Computed values

| Crystal | Case | Theory | min. d(H–In), adsorbate H to surface In [Å] | Largest Si-H bond length change upon adsorption [Å] | Largest Si-C bond length change upon adsorption [Å] |
|---|---|---|---|---|---|
| SiHMe3 adsorbed on bare InP(110) | coverage 0.68 × 10¹⁴ cm⁻², molecular state | r2SCAN+rVV10 | 2.13 | 0.043 | -0.011 |